First-principles data

Li2BaAs2(100) in #139, 6.7 Å thick | r²SCAN | surface energy: 0.92 J/m²
KCl3 (potassium trichloride) in #2, (001) surface plane, 15.2 Å thick | r²SCAN | surface energy: 0.06 J/m²
Pb2CdSTe2(11-20) in #164, 13.0 Å thick | r2SCAN+rVV10 (remark: doubtful: the cells may differ in a second way, such as a distortion that only some of them made, so their differences needn't come from the stated change) | surface energy: 0.41 J/m²
Ni4Cu3Al(100) in #139, 9.0 Å thick | N12 (remark: doubtful: it includes the strain energy of another functional's geometry) | surface energy: 2.03 J/m²
Pd4Cu3Ga2 in P-3m1, (10-10) surface, 10.9 Å film | HSE06 (remark: doubtful: it includes the strain energy of another functional's geometry) | surface energy: 1.55 J/m²
KH2NiPO5(100) in #31, 8.3 Å thick | r²SCAN | surface energy: 0.60 J/m²
WSTe(001) in #216, 10.2 Å thick | HSE12s (remark: doubtful: it includes the strain energy of another functional's geometry) | surface energy: 0.37 J/m²
FePdSb4(010) in #14, 12.7 Å thick | r2SCAN+rVV10 (remark: doubtful: it includes the strain energy of another functional's geometry) | surface energy: 0.79 J/m²
SnHg3S4 in I-42m, (100) surface, 6.0 Å film | optB88-vdW (remark: doubtful: it includes the strain energy of another functional's geometry) | surface energy: 0.60 J/m²
Sr3Cr2O8(100) in #5, 8.6 Å thick | r²SCAN | surface energy: 0.70 J/m²
YPt3As(100) in #107, 8.0 Å thick | r2SCAN+SOC | surface energy: 1.44 J/m²
SrPd2GaSi(100) in #129, 4.3 Å thick | PET-MAD-S 1.6 (machine-learned potential) | surface energy: 0.98 J/m²
WRh2Cu(100) in #139, 9.6 Å thick | MS1 (remark: doubtful: it includes the strain energy of another functional's geometry) | surface energy: 2.92 J/m²
LaY2RhPd2Sn3(010) in #38, 19.4 Å thick | AM05 (remark: doubtful: it includes the strain energy of another functional's geometry) | surface energy: 1.38 J/m²
BaAgBiS3(001) in #11, 8.8 Å thick | PET-OMAD-S+D3(BJ) (machine-learned potential) | surface energy: 0.65 J/m²
Mg3Zr2(0001) in #166, 12.9 Å thick | r²SCAN | surface energy: 2.10 J/m²
Mn3Co2 in C2/c, (001) surface, 5.8 Å film | LDA (remark: doubtful: it includes the strain energy of another functional's geometry) | surface energy: 4.72 J/m²
LaYGe3 in Cmcm, (001) surface, 8.0 Å film | r²SCAN | surface energy: 0.91 J/m²
SrO3(100) in #41, 17.6 Å thick | HSE12 (remark: doubtful: it includes the strain energy of another functional's geometry) | surface energy: 0.49 J/m²
Sc2PBi(11-20) in #166, 9.5 Å thick | r2SCAN+SOC | surface energy: 1.20 J/m²
MgHgTe2 in I-42d, (110) surface, 6.8 Å film | r²SCAN | surface energy: 0.28 J/m²
Ti3In in I4/mmm, (100) surface, 6.0 Å film | MACE-MPA-0 (machine-learned potential) | surface energy: 1.62 J/m²
LuBiO4(010) in #13, 10.8 Å thick | r²SCAN (remark: doubtful: the cells may differ in a second way, such as a distortion that only some of them made, so their differences needn't come from the stated change) | surface energy: 1.27 J/m²
Ga6Sn(101) in #125, 11.8 Å thick | mBEEF (remark: doubtful: it includes the strain energy of another functional's geometry) | surface energy: 0.45 J/m²